Simulation summary

HfTaMn2 intermetallic (space group Fm-3m) / DFT-HSE06 / net magnetic moment μ 0.12 μB/atom
Ru2Rh2NiAl5 intermetallic, thin film exposing the (110) face, about 8 Å thick, with Cu for the outermost Ru / DFT-PBEsol / mean NN distance 2.509 Å / vertical distance between the top and bottom atoms 6.429 Å / nearest-neighbour separation between a substitutional atom and the host film 2.513 Å
ordered SrYAuSe1.5S1.5 (space group Pm) / SOGGA11 / formation enthalpy -1.46 eV per atom
α-Co2Si, Fe replacing Si, 1 in 8 / DFT-HSE06 (remark: doubtful: it includes the strain energy of another functional's geometry) / energy of substitution 0.10 eV
MgBi4O8 (space group P-1), F substituting for O (next to 3 Bi), 1 in 16 / SevenNet-l3i5 (machine-learned potential) / energy of substitution -2.09 eV
Al5InAs6 (aluminum indium arsenide) (space group P31m) / GFN1-xTB (tight binding) / V/N 22.3 A^3/atom
Zn6S5Se (space group P31m), (10-10) slab, 11.4 Å film / DFT-r2SCAN / surface energy γ 0.49 J m⁻²
SrCu2O3 (strontium copper oxide) (space group Cmmm) / PBEsol+DMFT / largest screened d-shell local moment in the paramagnetic phase 0.793 Bohr magnetons / largest instantaneous d-shell magnetic moment 0.920 Bohr magnetons
Ti2Sn2S5Se3 (space group Cm), As substituting for S (site 3 of 4), 1 in 10 / PET-OMat-S (machine-learned potential) / energy of substitution 1.04 eV
In2Au2Sn intermetallic (space group P-3m1) / DFT-HSE06 / DOS within ~0.4 eV of EF 0.382 states/eV per atom
SrPd2Au4 (space group I4/mmm), (100) surface, 10.4 Å film / DFT-PBEsol / workfunction 4.72 eV
NiAgZn4 intermetallic (space group C2/m), (100) slab, 17.2 Å film / DFT-HSE06 (remark: doubtful) / DOS within ~0.2 eV of EF 0.214 states/eV per atom
MgIn5Se8 (magnesium indium selenide) (space group I-4m2), neutral In vacancy defect (4-fold site), 28-atom cell, from the pure elements / DFT-PBEsol / energy of formation 1.15 eV
infinite-layer CaCuO2, Sn replacing Cu, 12.5% Sn / DFT (LDA) / DOS within ~0.4 eV of EF 0.116 states/eV per atom
In2AlAsSb2 (space group Pm), neutral In vacancy defect (site 1 of 4), 24-atom cell, from the pure elements / r2SCAN+SOC (remark: doubtful: it includes the strain energy of another functional's geometry) / energy of formation 2.33 eV
NbIr8 intermetallic (space group I4/mmm), (110) slab, 5.8 Å film / DFT (LDA) / DOS within ~0.2 eV of EF 1.210 states/eV per atom